Calculated properties

Calculations on lithium manganese oxide (LiMn<sub>3</sub>O<sub>6</sub>) (P1, #1) with r2SCAN+U yield an E<sub>form</sub> of -1.98 eV/atom. With r2SCAN meta-GGA, we obtain for potassium magnesium copper carbide (KMgCuC<sub>4</sub>) (P4<sub>2</sub>22, #93) an E<sub>form</sub> of 0.34 eV/atom. With r2SCAN meta-GGA, we obtain for Sc2Pd2Pb (P4/mbm) an E<sub>form</sub> of -0.81 eV/atom. With r2SCAN+D4, we obtain for SbBrF<sub>2</sub> (P2<sub>1</sub>, #4) an E<sub>form</sub> of -1.86 eV/atom. Calculations on S<sub>2</sub>N<sub>2</sub> (P2<sub>1</sub>/c, #14) with r2SCAN meta-GGA yield an E<sub>form</sub> of 0.73 eV/atom. In the lab, it shows a formation enthalpy of 460 kJ/mol for S4N4 (monoclinic, 298 K). With r2SCAN meta-GGA, we obtain for AgCdF4 (I4/mcm) an E<sub>form</sub> of -1.92 eV/atom. Calculations on manganese rhodium antimonide (Mn<sub>2</sub>RhSb<sub>3</sub>) (P6<sub>3</sub>22, #182) with r2SCAN meta-GGA yield an E<sub>form</sub> of -0.29 eV/atom. With DFT (PBE), we obtain for the La-Hg compound LaHg<sub>2</sub> (P6/mmm, #191) an E<sub>form</sub> of -0.51 eV/atom.